DFT results

When a neutral vacant Zn site in copper zinc tin oxide (Cu2ZnSnO4) in C2/m, #12 (32-atom host supercell, chemical potentials taken from the elemental phases) is calculated with DFT-r2SCAN (remark: doubtful), the defect formation energy is 3.72 eV.
We ran PET-OMat-S (machine-learned potential) on neutral interstitial C in PdCu5Zn6 intermetallic in Cmmm, #65 (36-atom host supercell, chemical potentials taken from the elemental phases) and found that its defect formation energy is 2.61 eV.
When a neutral Rb vacancy in CsRbAg2HfSe4 in P2 (36-atom cell, from the pure elements) is calculated with mBEEF (remark: doubtful: it includes the strain energy of another functional's geometry), the defect formation energy is 3.03 eV.
When a neutral Zn-on-Cd antisite in CdSnZnO3 in P21/m (24-atom cell, from the pure elements) is calculated with rVV10, the defect formation energy is 0.03 eV.
We ran r2SCAN+D3(BJ) on a neutral Ti vacancy in ZrTiTe4 in P2/m (48-atom cell, from the pure elements) and found that its defect formation energy is 4.09 eV.
When a neutral vacant Co site in Zr2Co2Au intermetallic in P4/mbm, #127 (30-atom host supercell, chemical potentials taken from the elemental phases) is calculated with DFT-HSE06 (remark: doubtful: it includes the strain energy of another functional's geometry), the defect formation energy is -0.32 eV.
When a neutral Cl interstitial in Cs2ThCl6 in P-3m1 (27-atom cell, from the pure elements) is calculated with PET-OMat-S (machine-learned potential), the defect formation energy is 0.42 eV.
We ran PET-OMat-S (machine-learned potential) on a neutral vacant Zn site (next to 8 Au and 4 Zn) in NbAu2Zn3 intermetallic in P4/mmm, #123 (24-atom host supercell, chemical potentials taken from the elemental phases) and found that its defect formation energy is 0.63 eV.
When neutral interstitial Te in Y8Ge5Te in I-4, #82 (28-atom host supercell, chemical potentials taken from the elemental phases) is calculated with rev-vdW-DF2 (remark: doubtful: it includes the strain energy of another functional's geometry), the defect formation energy is 0.76 eV.
When a neutral vacant Si site in a sheet of SiAsS (36-atom host supercell, chemical potentials taken from the elemental phases) is calculated with DFT-r2SCAN, the defect formation energy is 3.69 eV.
We ran DFT-PBEsol on a neutral vacant Mn site in ZrMnGa5 intermetallic in P4/mmm, #123 (28-atom host supercell, chemical potentials taken from the elemental phases) (remark: doubtful) and found that its defect formation energy is 0.00 eV.
We ran DFT-r2SCAN on a neutral Ti-on-Al antisite in ScTiCu4Al2 in Fddd (32-atom cell, from the pure elements) and found that its defect formation energy is 1.89 eV.
We ran DFT-HSE06 on a neutral vacant Ba site in Ba2CN2Br2 in C2/m, #12 (28-atom host supercell, chemical potentials taken from the elemental phases) (remark: doubtful: it includes the strain energy of another functional's geometry) and found that its defect formation energy is 8.24 eV.
We ran MACE-MPA-0 (machine-learned potential) on a neutral vacant P site in BaScP2O8 in P-3m1, #164 (36-atom host supercell, chemical potentials taken from the elemental phases) and found that its defect formation energy is 12.72 eV.
We ran PET-OMAD-S (machine-learned potential) on a neutral Ti-on-Ta antisite in Ti2TaRuAl4 in Pmm2 (32-atom cell, from the pure elements) and found that its defect formation energy is -0.42 eV.
When a neutral Ge-on-Se antisite defect (site 1 of 3) in La8GeSe7 in I4/mmm, #139 (32-atom host supercell, chemical potentials taken from the elemental phases) is calculated with DFT-PBEsol, the defect formation energy is 1.97 eV.
When neutral interstitial H in Sn3Ge3Se2Te4 in P1, #1 (24-atom host supercell, chemical potentials taken from the elemental phases) is calculated with rVV10, the defect formation energy is 1.16 eV.
We ran SOGGA on neutral interstitial Mn in Ag2MnGeTe4 in I-42m, #121 (32-atom host supercell, chemical potentials taken from the elemental phases) (remark: doubtful: it includes the strain energy of another functional's geometry) and found that its defect formation energy is 0.81 eV.
When a neutral Sc vacancy (site 3 of 6) in YSc6GaN8 in Pmm2 (32-atom cell, from the pure elements) is calculated with DFT-r2SCAN, the defect formation energy is 9.54 eV.
When a neutral vacant Pt site (next to 2 Ge and 10 Pt) in platinum germanide (Pt7Ge) in Fm-3m, #225 (Ge-rich environment, 32 atoms per supercell) is calculated with DFT-PBEsol, the defect formation energy is 0.52 eV.
When a neutral Mg-on-Ag antisite defect in Mg5AgIn4 intermetallic in P4/mmm, #123 (40-atom host supercell, chemical potentials taken from the elemental phases) is calculated with PET-OMAD-S (machine-learned potential), the defect formation energy is 0.68 eV.
We ran vdW-DF2 on a neutral La-on-Ru antisite defect (7-fold site) in La8Ru3Pt2 intermetallic in P-1, #2 (26-atom host supercell, chemical potentials taken from the elemental phases) (remark: doubtful: it includes the strain energy of another functional's geometry) and found that its defect formation energy is 1.63 eV.
We ran WC on a neutral vacant Y site in Y2RhGa6 intermetallic in P-3, #147 (27-atom host supercell, chemical potentials taken from the elemental phases) (remark: doubtful: it includes the strain energy of another functional's geometry) and found that its defect formation energy is 2.96 eV.
When a neutral O vacancy (next to 6 Zn) in MgZn3O4 in P21/m (32-atom cell, from the pure elements) is calculated with DFT-r2SCAN, the defect formation energy is 4.72 eV.
We ran DFT-HSE06 on a neutral vacant O site (site 1 of 2) in RbCO2 in Pbam, #55 (32-atom host supercell, chemical potentials taken from the elemental phases) and found that its defect formation energy is 5.21 eV.
When neutral interstitial Sb in Ga3AlAs2Sb2 in Pm, #6 (32-atom host supercell, chemical potentials taken from the elemental phases) is calculated with SCAN+rVV10 (remark: doubtful: it includes the strain energy of another functional's geometry), the defect formation energy is 2.83 eV.
When a neutral vacant Pt site in barium platinum silicide (Ba2PtSi) in R3m, #160 (28-atom host supercell, chemical potentials taken from the elemental phases) is calculated with DFT-HSE06 (remark: doubtful: it includes the strain energy of another functional's geometry), the defect formation energy is 2.57 eV.
We ran DFT-PBEsol on neutral interstitial C in BaPt2InSn intermetallic in P-1, #2 (30-atom host supercell, chemical potentials taken from the elemental phases) and found that its defect formation energy is 2.22 eV.
We ran DFT-PBEsol on a neutral vacant Sb site (4-fold site) in barium copper antimonide (BaCu2Sb2) in P4/nmm, #129 (30-atom host supercell, chemical potentials taken from the elemental phases) and found that its defect formation energy is 1.10 eV.
We ran r2SCAN+rVV10 on neutral interstitial As in gallium aluminum arsenide (GaAlAs2) in Pm, #6 (48-atom host supercell, chemical potentials taken from the elemental phases) (remark: doubtful: it includes the strain energy of another functional's geometry) and found that its defect formation energy is 3.55 eV.
When a neutral vacant As site (next to 1 B and 3 Ga) in GaBAs2 in P3m1, #156 (36-atom host supercell, chemical potentials taken from the elemental phases) is calculated with SevenNet-l3i5 (machine-learned potential), the defect formation energy is 0.54 eV.
We ran PET-OMat-S (machine-learned potential) on a neutral vacant Mg site in CaMg2La intermetallic in Fm-3m, #225 (32-atom host supercell, chemical potentials taken from the elemental phases) and found that its defect formation energy is 1.10 eV.